{"compound": "AuBeAl", "space_group": "F-43m, no. 216", "method": "r2SCAN", "magnetic moment [μB/atom]": 0.00}
{"compound": "Ni2Si3", "space_group": "P-3m1, no. 164", "method": "r2SCAN", "magnetic moment [μB/atom]": 0.00}
{"compound": "Pd2In3", "space_group": "P-3m1", "method": "r2SCAN", "magnetic moment [μB/atom]": 0.00}
{"compound": "LaPt12", "space_group": "I4/mmm, no. 139", "method": "r2SCAN", "magnetic moment [μB/atom]": 0.00}
{"compound": "LiCuO", "space_group": "I4/mmm, no. 139", "method": "PBEsol", "magnetic moment [μB/atom]": 0.00}
{"compound": "W2Sb2O11", "space_group": "R32", "method": "r2SCAN+D4", "magnetic moment [μB/atom]": 0.00}
{"compound": "LiCaMg3N3", "space_group": "R3m", "method": "r2SCAN+rVV10", "magnetic moment [μB/atom]": 0.00}
{"compound": "KSc2Ti6C8", "space_group": "Cmmm, no. 65", "method": "r2SCAN", "magnetic moment [μB/atom]": 0.00}
{"compound": "Mo2CS2", "space_group": "Cmcm, no. 63", "method": "r2SCAN", "magnetic moment [μB/atom]": 0.00}
{"compound": "ZrNiAs", "space_group": "Pnma, no. 62", "method": "PBEsol", "magnetic moment [μB/atom]": 0.00}
{"compound": "triclinic ZnMoO4", "method": "r2SCAN", "magnetic moment [μB/atom]": 0.00}
{"compound": "Ca3MnFe12Ti16O48", "space_group": "Fmm2", "method": "r2SCAN+U", "remark": "the magnetic order is undecided", "magnetic moment [μB/atom]": 0.34}
{"compound": "CoGeTe", "space_group": "Pbca, no. 61", "method": "r2SCAN", "magnetic moment [μB/atom]": 0.00}
{"compound": "Cr2GaGeC", "space_group": "P-6m2, no. 187", "method": "LDA", "magnetic moment [μB/atom]": 0.00}
{"compound": "Zn2Si5O12", "space_group": "P1, no. 1", "method": "r2SCAN", "magnetic moment [μB/atom]": 0.00}
{"compound": "KBa31Ti7VN32", "space_group": "P1", "method": "r2SCANh", "magnetic moment [μB/atom]": 0.00}